Computed values

r2SCAN predicts that Fe-doped rocksalt AlN with 8.33% of the cation sites substituted (stress-free, one quasi-random Al44Fe4N48 cell) (remark: the same calculation in r2SCAN+rVV10 missed its lab check; an electronic state is unsure) has an energy relative to the wurtzite-type (B4) structure of 348.5 meV per formula unit. PBEsol predicts that cation-deficient rocksalt Zn0.67Mg0.33O with 4.17% Sn and 4.17% compensating vacancies on the cation sublattice (stress-free, one quasi-random Zn28Mg16Sn2O48 cell) (remark: the same calculation in r2SCAN+rVV10 missed its lab check) has an energy relative to the wurtzite-type (B4) structure of 8.9 meV per formula unit.